The (10-10) surface of δ′-NbN (P63/mmc) (7.7 Å film) was studied in DFT (PBEsol), where its surface energy γ equals 2.52 J/m².
the tetragonal Ti3Pd5(110) surface (No. 123) (7.0 Å thick) was studied in PET-OMAD-S (machine-learned potential), where its surface energy γ equals 1.61 J/m².
The (100) surface of GaAlP2 (P-4m2) (13.6 Å film) was studied in PBEsol+D3 (remark: doubtful: it includes the strain energy of another functional's geometry), where its surface energy γ equals 1.10 J/m².
InAlO3 (R3c) was studied in RPBE (remark: doubtful: it includes the strain energy of another functional's geometry), where its formation enthalpy equals -2.01 eV atom⁻¹.